Computed values

At the DFT (r2SCAN) level, La2RhSi in P21/m, monoclinic shows a free-carrier plasma energy without interband screening of 2.53 eV, a lowest bare plasma energy over all polarisations of 2.03 eV, a lowest plasmon frequency of 12.31 eV, a solar absorptance α_s (opaque) of 49 %, a T_vis of a 10 nm film of 28 % and a hyperbolic bandwidth of 0.00 eV. According to DFT (r2SCAN), K2ReF8 (potassium octafluororhenate(VI)) in Pnma, orthorhombic has an electron DOS mass m_de of 13 mₑ, an electron effective density of states (Nc) at room temperature of 1.2e+21 per cm³, an energy separation to the next conduction band of the same spin of 0.00 eV, an energy of the opposite-spin conduction band minimum above the CBM of 0.82 eV, a hole eff. mass of 25 mₑ and a m_dh* of 15 mₑ.